Calculated properties

PBEsol ΔSCF on r²SCAN+rVV10 geometries gives a C atom (bonded to H, O and 2 C; one of 4 alike) of intact adsorbed Hf(OiPr)4 on amorphous Al$_{2}$O$_{3}$ surface with OH at an areal density of 7.2 nm⁻² (surface coverage 0.45 nm⁻²) (remark: its lab check passed, but had no case like this; one small patch, and a learned potential made the glass; the surface is metastable, as it has a lower form) a C 1s core-level binding energy (CLBE, from the surface's pre-adsorption vacuum level, aligned to one measured peak) of 290.98 eV.
a mean-field microkinetic model on optB88-vdW//rev-vdW-DF2 (worse than guessing on published processes) gives thermal ALD of TiSi2 on Si-terminated C49-TiSi2(021) (axes a < c < b) from Ti(C6H6)2, then Si2H6 (doses: 10 Pa for 2 s then 100 Pa for 10 s, with 5 s purges) (remark: this model missed its lab check; growth from the precursor alone may be false; the model has no sink for the precursor's carbon, so any that stays limits growth; no growth of TiSi2, with solid SiC favoured; that may be false, as this functional puts deposition too far uphill; the lack of growth may be false, as a ligand can't leave in the model) a net Si gain per ALD cycle at a substrate temperature of 100 °C of 0.00 atoms/nm², a net Ti gain per ALD cycle at a substrate temperature of 100 °C of 0.00 atoms/nm², a net Si gain per ALD cycle at a substrate temperature of 200 °C of 0.00 atoms/nm², a net Ti gain per ALD cycle at a substrate temperature of 200 °C of 0.00 atoms/nm², a net Si gain per ALD cycle at a substrate temperature of 300 °C of 0.014 atoms/nm² and a net Ti gain per ALD cycle at a substrate temperature of 300 °C of 0.0069 atoms/nm².
r²SCAN predicts that Be on Ga's site in zinc-blende GaP (space group F-43m) (charge -1, Td symmetry, atom: the defect's Be, with 4 P as neighbours) has a highest local vibrational mode (LVM) frequency with only this atom allowed to move of 476 cm⁻¹, a single-atom vibrational frequency along the axis of intermediate stiffness with all other atoms frozen of 476 cm⁻¹ and an Einstein wavenumber along the softest principal axis (all other atoms fixed) of 476 cm⁻¹.
RPBE//rev-vdW-DF2 gives O$_{2}$* → 2 O* on hfac-precovered Ir(111) (1.9 hfac nm⁻²) (1.61 nm² cell, hfac: hexafluoroacetylacetonate) an activation energy from the adsorbed reactant of 0.12 eV and an E$_{a}$,rev (from separately adsorbed products) of 2.25 eV.
HSE06 on r²SCAN+rVV10 geometries predicts that monoclinic (P21/c) Hf0.5Zr0.5O2 (clamped to the polar phase's (101) plane at +2% biaxial strain, in its own lowest orientation, one quasi-random Hf16Zr16O64 cell) (remark: not checked against measurements) has a relative energy (polar Pca2_1 film = 0) of 23.0 meV per formula unit.
HSE06 ΔSCF gives a Hf atom (bonded to 1 F at 1.95 Å and 5 O at 1.98 to 2.40 Å; bonded to the added F; 0.6 Å into the amorphous HfO2 from the interface) at an O vacancy with added 2 F (charge 0; 1.4 Å into the amorphous InGa3Zn2O8 from the interface) in a stack of amorphous HfO$_{2}$/amorphous InGa$_{3}$Zn$_{2}$O$_{8}$ heterostructure (remark: atoms' shifts narrowly missed their lab check; one small model of the interface; includes a wider rearrangement of the stack; the frozen core made Hf's shifts 21% too large in test molecules) a XPS binding-energy shift of Hf 4f from the same atom's defect-free value of -0.38 eV.
DD-PBE0 on r²SCAN geometries predicts that an extra Co atom in organosilicate glass (SiCOH) with CH2 as a quarter of its bridges (mean over cells' lowest sites) (remark: not checked against measurements; the glass is a bond-switching model) has a (+2/+1) double donor level above the valence band of 3.23 eV, a (+1/0) donor level above the valence band of 4.67 eV and a (0/−1) acceptor level above the valence band of 6.43 eV.
LAK on r²SCAN geometries gives a Ga atom (bonded to 4 O; 3.48 Å from the defect) (the lower in coupling of 2 such) at an O vacancy (charge +2; the missing O was bonded to 3 Ga; nearest metals Ga at 2.4 Å, Ga at 2.7 Å, Ga at 2.9 Å, Ga at 3.3 Å and Ga at 3.5 Å) in amorphous 1:4:1 indium-gallium-zinc oxide (remark: such values missed their lab check; a learned potential made the glass) a ⁷¹Ga C_Q of 19.4 MHz.
PBEsol ΔSCF on HSE06 geometries predicts that a Si atom (bonded to 1 O at 1.64 Å, 1 S at 2.03 Å and 2 Ge at 2.43 to 2.44 Å; bonded to the added S; at the Si0.75Ge0.25/SiO2 interface at the channel's lower face) at a Si dangling bond (backed by two Ge and one O) with added S (charge -1; 0.9 Å into the amorphous SiO2 from the Si0.75Ge0.25/SiO2 interface at the channel's lower face) in a stack of HfO$_{2}$/SiO$_{2}$ gate stack on Si$_{0.75}$Ge$_{0.25}$(001) biaxially strained to Si (remark: atoms' shifts narrowly missed their lab check; one small model of the interface; the alloy is an ordered stand-in; the frozen core made Si's shifts 12% too large in test molecules) has a XPS binding-energy shift of Si 2p from the same atom's defect-free value of -0.30 eV, a contribution of initial-state effects to the silicon 2p XPS shift compared with the same atom without the defect of -0.19 eV and a core-hole screening contribution to the Si 2p shift with respect to the same atom in the absence of the defect of -0.11 eV.
HSE06 on r²SCAN geometries predicts that an H atom (of a hydroxyl; nearest O at 0.979 and 1.77 Å; its O has Ga at 2.02 Å (which has 5 O), In at 2.11 Å (5 O)) at interstitial H (charge -1; as a hydroxyl; nearest metals Ga at 2.4 Å, Ga at 2.5 Å, In at 2.6 Å, Ga at 3.0 Å and Ga at 3.1 Å) in amorphous ternary oxide containing indium and gallium in a mole ratio of 1 to 5 (remark: such values missed their lab check, which had only other elements; a learned potential made the glass; metals trap two of the electrons, and in HSE06 such forms are almost never as stable as charge +1) has a C_Q(²H) of 0.247 MHz and an asymmetry parameter η of the electric field gradient tensor of 0.09.
HSE06 on r²SCAN+rVV10 geometries gives layered hexagonal (held flat) AlN with Be on 4.17% of the cation sites and Sn on 4.17% of the cation sites (stress-free, one quasi-random Al44Be2Sn2N48 cell) (remark: not checked against measurements) an E − E$_{wz}$ of 243.6 meV per formula unit.
binary-encounter-Bethe (BEB) theory on G0W0 levels//ωB97X-D3(BJ) gives gaseous Pt(acac) (name: (acetylacetonato)platinum) (remark: not checked against measurements) a total electron-impact ionization cross section at 8 eV of 0.0332 Å², a total electron-impact ionization cross section at 10 eV of 1.04 Å², a total electron-impact ionization cross section at 12 eV of 2.54 Å², a total electron-impact ionization cross section at 15 eV of 5.15 Å², a total electron-impact ionization cross section at 20 eV of 10.2 Å² and a total electron-impact ionization cross section at 30 eV of 17.3 Å².
RPBE on rescaled r²SCAN geometries predicts that a freestanding 3.11-nm-thick (110)-oriented thin film of tetragonal Al$_{2}$Cu (space group I4/mcm) (ordered hydrogen adsorption at 4.9 atoms/nm² on the upper face of a slab of 29 atomic planes, each side ending in Al initially 1.35 Å from the Al plane beneath) has an electronic density of states D(E$_{F}$) per atom of the conducting material of 0.334 states/(eV atom).
PBEsol on r²SCAN geometries gives dissolved In in NiSi2 (space group Fm-3m) (rich limits set by the pure elements or spontaneous vacancies, ignoring other compounds) (remark: the same calculation in r2SCAN missed its lab check; this route is in doubt) an equilibrium activation energy for diffusion by the Si vacancy mechanism, relative to its most stable site (Ni-rich limit) of 1.11 eV and an equilibrium activation energy Q for diffusion via Si vacancies in the Si-rich limit, measured from its lowest-energy site of 1.79 eV.
RPBE//r²SCAN+rVV10 gives the etch step *NbF4 + *F → NbF5(g) (the Nb is an adatom, and takes F from the terrace) on Nb(110) with 0.8 F/nm² on the terrace (lateral cell area of 1.23 nm²) (remark: not checked against measurements; a higher saddle may lie on the way) an energy barrier of 0.88 eV.
RPBE ΔSCF on r²SCAN+rVV10 geometries gives a C atom (bonded to 3 H and O) of intact adsorbed SiMe3(OMe) on clean, distorted cubic TaN(100) surface (surface coverage 0.65 nm⁻²) (remark: not checked against measurements; the thin slab distorts; the surface is metastable, as it has a lower form; the slab is probably too thin, so it may be 0.4 eV off; at best metastable, as a reacted form is lower) a core-level C 1s binding-energy shift (relative to C bonded to 3 H and O in gaseous SiMe3(OMe), after adding the adsorbate-free surface's work function) of -1.40 eV.